According to DD-PBE0 on HSE06 geometries, Li on Ga's site next to interstitial H in wurtzite GaN (P63mc) (charge +1, spin 1, about Cs symmetry, nucleus: Ga with 4 N at 1.93 to 1.95 Å, 1.95 Å from the atom with the most spin, mean of 2 alike, the lower in isotropic coupling's size of 2 such) has a ⁶⁹Ga quadrupolar coupling constant C_Q of 13.0 MHz and a net spin within the atom's Voronoi cell of -0.007 electrons.
According to PBEsol on HSE06 geometries, Ga-site Li complexed with O-site F in beta-gallium oxide (C2/m) (charge +2, spin 3/2, on the Ga site with 4 O at a mean 1.84 Å and the O site with 4 Ga at a mean 2.01 Å, about Cs symmetry, nucleus: Ga with 6 O at 1.93 to 2.06 Å, 4.4 Å from the atom with the most spin, mean of 2 alike) (remark: the ground state is unsure; the sign means little, as η is near 1) has a ⁶⁹Ga quadrupolar coupling constant C_Q of 10.2 MHz.